Formula, Space group, Method, Result
Zn₂SnCdTe₄, I4̄, DFT (PBEsol), formation energy per atom -0.24 eV atom⁻¹
Al₂RhRu₂Ti, P4mm, DFT (PBEsol), B_0 221 GPa